{"formula": "180° polarization domain wall on the (010) plane of orthorhombic HfO2 (space group No. 29, Pca2_1)", "case": "with the tetragonal pattern reversed and the polar layers in register, which is locally Pbca, strained across the polar axis by 0% along a and -1.5% along b", "xc": "PBEsol", "remark": "not checked against measurements", "barrier for the whole wall to move one step (with oxygen staying in its cation tetrahedron) [mJ/m²]": 568.0, "change in polarization across the wall (with oxygen staying in its cation tetrahedron) [μC/cm²]": 113.5}